* alpha-sodium disulfide, ε_biax = -1% in the (0001) plane: LDA hole mass (harmonic mean over directions) 1.002 m_e
* monoclinic Sc2InAlO6 (space group Cm, No. 8), using the Sc2GaAlO6 cell parameters: PBE hole mass (harmonic mean over directions) 3.284 m_e
* tetragonal Ca2ZnO2Cl2 (space group I4/mmm, No. 139), P = 15 GPa: PBEsol hole mass (harmonic mean over directions) 0.675 m_e
* monoclinic Mg4S3Te (space group Pm, No. 6), +1.5% uniaxial deformation along [010]: PBEsol (remark: doubtful) hole mass (harmonic mean over directions) 0.712 m_e
* Bi4Te3Se3, two-dimensional crystal: WC hole mass (harmonic mean over directions) 1.525 m_e
* TiSiO4 (space group P21), on the lattice of SiGeO4: rSCAN (remark: doubtful) hole mass (harmonic mean over directions) 2.876 m_e
* hexagonal silica (space group P6_422, No. 181), ε_biax = -2.4% in the (11-20) plane: PBEsol (remark: doubtful) hole mass (harmonic mean over directions) 2.512 m_e
* MnCoF4 (space group Cmm2), +1.6% uniaxial strain along [010], other dimensions held: PBE (remark: doubtful) hole mass (harmonic mean over directions) 7.151 m_e
* tetragonal PbSiS4 (space group I-4, No. 82), P = 1.5 GPa: GLLB-SC hole mass (harmonic mean over directions) 0.747 m_e
* Al3GaO6 (space group R3): LDA hole mass (harmonic mean over directions) 1.880 m_e
* monoclinic SnSi3O8 (space group C2, No. 5): WC (remark: doubtful) hole mass (harmonic mean over directions) 4.180 m_e
* trigonal ScAl3N4 (space group P3m1, No. 156), P = 8 GPa: TPSS hole mass (harmonic mean over directions) 1.312 m_e